Simulation summary

* rock-salt LaS [Fm-3m]: MS2 density of states N(E) averaged over approximately EF ± 0.2 eV 0.533 states/eV per atom, avg. Fermi velocity vF 7.491 10⁵ m/s, polycrystalline shear modulus in the Voigt-Reuss-Hill approximation 42.02 GPa, E_VRH 108.5 GPa, c11 210.8 GPa, c12 24.41 GPa